Q: What does r2SCAN meta-GGA give for Na2LiSb in Fm-3m, cubic?
A: The volume is 24 Å³ per atom.

Task: estimate the GAM result for BeCd3Te4 in I-42m, tetragonal.
Answer: volume 34 Å³ per atom